Simulation summary

Crystal; Symmetry; Theory; Lowest optical phonon at the zone centre (negative if imaginary) [cm⁻¹]
YLi2B2C; No. 139; PET-OMat-S (machine-learned potential); 110.3